Calculated properties

- tetragonal BaMg$_2$Au$_2$ (space group #139): vdW-DF3-opt2 density of states within about 0.2 eV of the Fermi level 0.464 states/eV per atom
- tetragonal CrAu$_2$ (space group #139): LDA (VWN) net magnetic moment 0.00 μB/atom
- SrPtO3 (space group P63/mmc): r2SCAN+rVV10 formation energy -1.66 eV/atom
- tetragonal TaF$_4$ (space group #139): LDA bulk modulus 81 GPa
- rhombohedral W$_4$Mo$_3$ (space group #166): r²SCAN density of states within about 0.2 eV of the Fermi level 0.464 states/eV per atom
- tetragonal ordered Hf$_{0.75}$Zr$_{0.25}$O$_2$ (space group #121), biaxially strained by -2% in the (001) plane: r²SCAN strain normal to the (001) plane 1.016 %
- alpha-Li$_6$UO$_6$: HSE theoretical band gap 4.16 eV
- Sr2LaNbO6 (space group C2/m): HSE06+BSE (remark: doubtful) binding energy of the lowest direct exciton 1.009 eV, energy of the lowest bright exciton 4.187 eV, refractive index at 589 nm with excitons 2.123